Calculated properties

With transition-state theory on r2SCAN+rVV10, we obtain for H2 adsorbed on O-MoOF3*-bearing amorphous SiO2 surface with 4.1 OH per nm², made by O-H* + MoOF4 → O-MoOF3* + HF (1.45 nm² surface unit cell) (remark: not checked against measurements; one patch of a glass that a learned potential made; the slab has a lower form) an Arrhenius activation energy of molecular desorption at 250 °C of 0.00 eV, a log10 of the pre-exponential for desorption of the adsorbed molecule without reaction, in s⁻¹, at 250 °C of 12.2, a decadic logarithm of the molecular desorption rate constant in s⁻¹ at 150 °C of 12.2, a decadic logarithm of the molecular desorption rate constant in s⁻¹ at 250 °C of 12.2, a decadic logarithm of the molecular desorption rate constant in s⁻¹ at 350 °C of 12.2 and a decadic logarithm of the molecular desorption rate constant in s⁻¹ at 450 °C of 12.2.
With transition-state theory on r2SCAN+rVV10, we obtain for bis(cyclopentadienyl)ruthenium adsorbed on a full inhibitor layer of ethanol (bound by EtOH → C2H5O* + ½ H2; 4.7 per nm²) on bare Cu(111) slab (1.48 nm² surface unit cell) (remark: not checked against measurements; the inhibitors move aside, over an unknown barrier; with estimated vibrations) an Arrhenius activation energy of molecular desorption at 250 °C of 0.44 eV, a log10 of the pre-exponential for desorption of the adsorbed molecule without reaction, in s⁻¹, at 250 °C of 16.3, a decadic logarithm of the molecular desorption rate constant in s⁻¹ at 150 °C of 11.1, a decadic logarithm of the molecular desorption rate constant in s⁻¹ at 250 °C of 12.1 and a decadic logarithm of the molecular desorption rate constant in s⁻¹ at 350 °C of 12.7.
Calculations on bis(ethylcyclopentadienyl)ruthenium adsorbed on a full inhibitor layer of 3-hexyne (bound by hexyne + H* → C6H11*; 2.5 per nm²) on non-crystalline HfO2 with 6.7 surface OH groups per square nanometer (1.19 nm² surface unit cell) with transition-state theory on rev-vdW-DF2//r2SCAN+rVV10 (remark: not checked against measurements; one patch of a glass that a learned potential made; with estimated vibrations) yield an Arrhenius activation energy of molecular desorption at 250 °C of 0.55 eV, a decadic logarithm of the molecular desorption rate constant in s⁻¹ at 150 °C of 11.7 and a decadic logarithm of the molecular desorption rate constant in s⁻¹ at 250 °C of 12.9.
With transition-state theory on HSE06-D3(BJ)//r2SCAN+rVV10, we obtain for bis(cyclopentadienyl)dihydridomolybdenum adsorbed on a full inhibitor layer of acetylacetone (enol) (bound by Hacac + OH* → C5H7O2* + H2O; 3.6 per nm²) on non-crystalline Al2O3 with 7.2 surface OH groups per square nanometer (1.11 nm² surface unit cell) (remark: not checked against measurements; one patch of a glass that a learned potential made; the slab has a lower form; with estimated vibrations) an Arrhenius activation energy of molecular desorption at 250 °C of 0.55 eV, a decadic logarithm of the molecular desorption rate constant in s⁻¹ at 150 °C of 10.4, a decadic logarithm of the molecular desorption rate constant in s⁻¹ at 250 °C of 11.7 and a decadic logarithm of the molecular desorption rate constant in s⁻¹ at 350 °C of 12.5.
Calculations on trimethoxy(propyl)silane adsorbed on bare Ru(0001) slab (1.01 nm² surface unit cell) with transition-state theory on rev-vdW-DF2//r2SCAN+rVV10 (remark: this method missed its lab check on desorption) yield an Arrhenius activation energy of molecular desorption at 250 °C of 1.37 eV, a decadic logarithm of the molecular desorption rate constant in s⁻¹ at 150 °C of 3.9, a decadic logarithm of the molecular desorption rate constant in s⁻¹ at 250 °C of 7.0, a decadic logarithm of the molecular desorption rate constant in s⁻¹ at 350 °C of 9.1 and a decadic logarithm of the molecular desorption rate constant in s⁻¹ at 450 °C of 10.6.
With transition-state theory on rev-vdW-DF2//r2SCAN+rVV10, we obtain for trimethylamine adsorbed on bare W(110) slab (1.13 nm² surface unit cell) (remark: this method missed its lab check on desorption) an Arrhenius activation energy of molecular desorption at 250 °C of 1.12 eV, a decadic logarithm of the molecular desorption rate constant in s⁻¹ at 150 °C of 3.6, a decadic logarithm of the molecular desorption rate constant in s⁻¹ at 250 °C of 6.2, a decadic logarithm of the molecular desorption rate constant in s⁻¹ at 350 °C of 7.9 and a decadic logarithm of the molecular desorption rate constant in s⁻¹ at 450 °C of 9.1.
With transition-state theory on r2SCAN+rVV10, we obtain for dimethylbis(methylcyclopentadienyl)hafnium adsorbed on non-crystalline TiO2 with 4.1 surface OH groups per square nanometer (1.46 nm² surface unit cell) (remark: not checked against measurements; one patch of a glass that a learned potential made) an Arrhenius activation energy of molecular desorption at 250 °C of 1.09 eV, a log10 of the pre-exponential for desorption of the adsorbed molecule without reaction, in s⁻¹, at 250 °C of 18.2, a decadic logarithm of the molecular desorption rate constant in s⁻¹ at 150 °C of 5.1, a decadic logarithm of the molecular desorption rate constant in s⁻¹ at 250 °C of 7.6, a decadic logarithm of the molecular desorption rate constant in s⁻¹ at 350 °C of 9.3 and a decadic logarithm of the molecular desorption rate constant in s⁻¹ at 450 °C of 10.5.
With transition-state theory on rev-vdW-DF2//r2SCAN+rVV10, we obtain for bis(tert-butylimido)bis(dimethylamido)molybdenum adsorbed on a full inhibitor layer of 3-hexyne (bound by hexyne → C6H9* + ½ H2; 2.8 per nm²), less one molecule per cell, on bare TiN(100) slab (1.78 nm² surface unit cell) (remark: not checked against measurements; with estimated vibrations) an Arrhenius activation energy of molecular desorption at 250 °C of 0.79 eV, a decadic logarithm of the molecular desorption rate constant in s⁻¹ at 150 °C of 10.3 and a decadic logarithm of the molecular desorption rate constant in s⁻¹ at 250 °C of 12.1.
With transition-state theory on rev-vdW-DF2//r2SCAN+rVV10, we obtain for MoF6 adsorbed on bare TiC(100) slab (1.21 nm² surface unit cell) (remark: not checked against measurements) an Arrhenius activation energy of molecular desorption at 250 °C of 2.32 eV, a decadic logarithm of the molecular desorption rate constant in s⁻¹ at 150 °C of -9.4, a decadic logarithm of the molecular desorption rate constant in s⁻¹ at 250 °C of -4.1, a decadic logarithm of the molecular desorption rate constant in s⁻¹ at 350 °C of -0.5 and a decadic logarithm of the molecular desorption rate constant in s⁻¹ at 450 °C of 2.1.
Calculations on HfI4 adsorbed on OH/NH-covered β-Si3N4(0001), with 6.0 OH nm⁻² and 6.0 NH nm⁻² (1.50 nm² surface unit cell) with transition-state theory on ωB97M-V//r2SCAN+rVV10 (remark: not checked against measurements; includes a surface proton's move; the slab has a lower form) yield an Arrhenius activation energy of molecular desorption at 250 °C of 1.76 eV, a decadic logarithm of the molecular desorption rate constant in s⁻¹ at 150 °C of -2.6, a decadic logarithm of the molecular desorption rate constant in s⁻¹ at 250 °C of 1.4, a decadic logarithm of the molecular desorption rate constant in s⁻¹ at 350 °C of 4.1 and a decadic logarithm of the molecular desorption rate constant in s⁻¹ at 450 °C of 6.0.
With transition-state theory on r2SCAN+rVV10, we obtain for tricarbonyl(trimethylenemethane)ruthenium adsorbed on a full inhibitor layer of (dimethylamino)trimethylsilane (bound by SiMe3(NMe2) + H* → SiC3H9* + C2H7N; 3.0 per nm²), less one molecule per cell, on hydroxylated monoclinic ZrO2(-111) with 4.5 bridging OH nm⁻² (1.33 nm² surface unit cell) (remark: not checked against measurements; with estimated vibrations) an Arrhenius activation energy of molecular desorption at 250 °C of 0.79 eV, a log10 of the pre-exponential for desorption of the adsorbed molecule without reaction, in s⁻¹, at 250 °C of 17.4, a decadic logarithm of the molecular desorption rate constant in s⁻¹ at 150 °C of 8.0, a decadic logarithm of the molecular desorption rate constant in s⁻¹ at 250 °C of 9.8 and a decadic logarithm of the molecular desorption rate constant in s⁻¹ at 350 °C of 11.0.
Calculations on MoCl5 adsorbed on a full inhibitor layer of acetylacetone (enol) (bound by Hacac + OH* → C5H7O2* + H2O; 2.8 per nm²) on wurtzite CoO(0001) with 5.7 bridging OH per nm² (a model of cobalt's native oxide) (1.40 nm² cell) with transition-state theory on rev-vdW-DF2//r2SCAN+rVV10 (remark: not checked against measurements; a surface atom is drawn up, over an unknown barrier; its electronic state is in doubt; this method nearly closes the oxide's gap; with estimated vibrations) yield an Arrhenius activation energy of molecular desorption at 400 °C of 2.95 eV, a decadic logarithm of the molecular desorption rate constant in s⁻¹ at 250 °C of -10.8, a decadic logarithm of the molecular desorption rate constant in s⁻¹ at 400 °C of -4.4 and a decadic logarithm of the molecular desorption rate constant in s⁻¹ at 550 °C of -0.4.
Calculations on Mo(CO)6 adsorbed on a full inhibitor layer of butanoic acid (bound by nPrCOOH → C4H7O* + O* + ½ H2; 3.9 per nm²) on bare Mo(110) slab (1.54 nm² surface unit cell) with transition-state theory on optB88-vdW//r2SCAN+rVV10 (remark: not checked against measurements; with estimated vibrations) yield an Arrhenius activation energy of molecular desorption at 250 °C of 0.51 eV, a decadic logarithm of the molecular desorption rate constant in s⁻¹ at 150 °C of 10.3, a decadic logarithm of the molecular desorption rate constant in s⁻¹ at 250 °C of 11.5 and a decadic logarithm of the molecular desorption rate constant in s⁻¹ at 350 °C of 12.3.
Calculations on tricarbonyl(trimethylenemethane)ruthenium adsorbed on amorphous WO3 with 4.1 OH per nm² (a model of tungsten's native oxide) (1.46 nm² cell) with transition-state theory on HSE06-D3(BJ)//r2SCAN+rVV10 (remark: not checked against measurements; one patch of a glass that a learned potential made) yield an Arrhenius activation energy of molecular desorption at 250 °C of 0.52 eV, a decadic logarithm of the molecular desorption rate constant in s⁻¹ at 150 °C of 10.9, a decadic logarithm of the molecular desorption rate constant in s⁻¹ at 250 °C of 12.1 and a decadic logarithm of the molecular desorption rate constant in s⁻¹ at 350 °C of 12.9.
With transition-state theory on optB88-vdW//r2SCAN+rVV10, we obtain for tetrakis(ethylmethylamido)hafnium adsorbed on amorphous Si2N2O (1.7 NH2/nm², 3.4 OH/nm², 3.4 NH/nm²) (1.18 nm² surface unit cell) (remark: not checked against measurements; crowded by its periodic images; one patch of a glass that a learned potential made; the slab has a lower form) an Arrhenius activation energy of molecular desorption at 250 °C of 1.47 eV, a decadic logarithm of the molecular desorption rate constant in s⁻¹ at 150 °C of 4.8, a decadic logarithm of the molecular desorption rate constant in s⁻¹ at 250 °C of 8.2, a decadic logarithm of the molecular desorption rate constant in s⁻¹ at 350 °C of 10.5 and a decadic logarithm of the molecular desorption rate constant in s⁻¹ at 450 °C of 12.1.
Calculations on bis(ethylcyclopentadienyl)ruthenium adsorbed on a full inhibitor layer of (dimethylamino)trimethylsilane (bound by SiMe3(NMe2) + H* → SiC3H9* + C2H7N; 3.4 per nm²), less one molecule per cell, on 2×1 reconstruction of Si(100) with one OH and one H coadsorbed on each dimer and OH at the same end of every dimer in a row (1.18 nm² surface unit cell) with transition-state theory on r2SCAN+rVV10 (remark: not checked against measurements; with estimated vibrations) yield an Arrhenius activation energy of molecular desorption at 250 °C of 0.82 eV, a log10 of the pre-exponential for desorption of the adsorbed molecule without reaction, in s⁻¹, at 250 °C of 18.2, a decadic logarithm of the molecular desorption rate constant in s⁻¹ at 150 °C of 8.5, a decadic logarithm of the molecular desorption rate constant in s⁻¹ at 250 °C of 10.4 and a decadic logarithm of the molecular desorption rate constant in s⁻¹ at 350 °C of 11.6.